Computed values

monoclinic antimony trisulfate (Sb2(SO4)3) (P2_1/c) / r2SCAN / electrons per atom (filled shells, Sb 5s) 1.8 / band centre from the valence band top (filled shells, Sb 5s) -5.75 eV / electrons per atom (filled shells, Sb 5p) 1.3 / band centre from the valence band top (filled shells, Sb 5p) -4.94 eV / electrons per atom (filled shells, S 3p) 1.2 / band centre from the valence band top (filled shells, S 3p) -6.46 eV
tetragonal As3Ba2Pd4Zn (P-4m2) / r2SCAN / electrons per atom (filled shells, As 4s) 1.7 / band centre from the Fermi level (filled shells, As 4s) -11.15 eV / electrons per atom (filled shells, As 4p) 4.0 / band centre from the Fermi level (filled shells, As 4p) -3.25 eV
orthorhombic PtRhSn4Sr2 (Amm2) / r2SCAN / electrons per atom (filled shells, Sn 5p) 2.9 / band centre from the Fermi level (filled shells, Sn 5p) -2.91 eV
monoclinic Nb4Zr (C2/m) / r2SCAN / electrons per atom (filled shells, Zr 4d) 3.1 / band centre from the Fermi level (filled shells, Zr 4d) -1.57 eV / electrons per atom (filled shells, Nb 4d) 4.3 / band centre from the Fermi level (filled shells, Nb 4d) -1.59 eV
triclinic O13Sc2Te5 (P-1) / r2SCAN+rVV10 / electrons per atom (filled shells, Sc 3d) 1.1 / band centre from the valence band top (filled shells, Sc 3d) -3.28 eV / electrons per atom (filled shells, Te 5s) 1.4 / band centre from the valence band top (filled shells, Te 5s) -8.05 eV / electrons per atom (filled shells, Te 5p) 1.9 / band centre from the valence band top (filled shells, Te 5p) -4.40 eV
PdIn2Ga3 (P63/mmc) / r2SCAN / electrons per atom (filled shells, Ga 4s) 1.1 / band centre from the Fermi level (filled shells, Ga 4s) -5.88 eV / electrons per atom (filled shells, Ga 4p) 2.0 / band centre from the Fermi level (filled shells, Ga 4p) -4.31 eV
CrPd14Ge (P4/mmm) / r2SCAN / electrons per atom (filled shells, Ge 4p) 2.6 / band centre from the Fermi level (filled shells, Ge 4p) -4.42 eV
monoclinic La6N2SSe3 (C2/m) / r2SCAN / electrons per atom (filled shells, Se 4p) 4.5 / band centre from the Fermi level (filled shells, Se 4p) -3.90 eV / electrons per atom (filled shells, S 3p) 4.4 / band centre from the Fermi level (filled shells, S 3p) -4.67 eV